crystal & space group & theory & transverse speed of sound in a polycrystal [km/s] & elastic Debye temperature [K] \\
\hline
Cs₃H₂F & Immm, #71 & DFT (PBEsol) & 1.459 & 157.1 \\
Ag₄Al₃InSe₈ & C2, #5 & PET-OMat-S (machine-learned potential) & 1.771 & 199.8 \\
MoWCoNi₄Cu & I4mm, #107 & PET-OMat-S (machine-learned potential) & 2.338 & 342.3 \\
MoWP₂O₈F₂ & P1̄, #2 & PET-OMat-S (machine-learned potential) & 2.181 & 301.1 \\
Ba₂Sr₆Mg & Immm, #71 & PET-MAD-S 1.6 (machine-learned potential) & 1.525 & 134.9 \\
RbAu2AsS4 & I222 & DFT (PBEsol) & 1.064 & 119.7 \\
Hf₅ZrSn₂Ge & Amm2, #38 & SevenNet-0 (machine-learned potential) & 1.413 & 171.2 \\
PdPt3P2Te6 & C2/m & MACE-MPA-0 (machine-learned potential) & 1.517 & 173.1 \\
Nb4Co4SiGe3 & P-43m & DFT (PBEsol) & 3.683 & 496.9 \\
Sc₃InGa₄O₁₂ & C2/m, #12 & DFT (PBEsol) & 3.848 & 574.9 \\
Mn₄RhCo₃ & I4/mmm, #139 & DFT (PBEsol) & 3.456 & 505.9 \\
CeY2Cd9 & Immm & PET-OMat-S (machine-learned potential) & 1.624 & 188.4 \\